DFT results

Mo at the Σ9 (114)[1-10] symmetric tilt grain boundary in fcc Rh, substituting for Rh, 3.26 solute atoms per nm² by r2SCAN => minimum Mo-Rh distance 2.53 angstrom, d_min(Mo-Mo) 2.69 angstrom, Bader partial charge on the Mo solute 0.92 e, normal expansion relative to the clean grain boundary 0.04 angstrom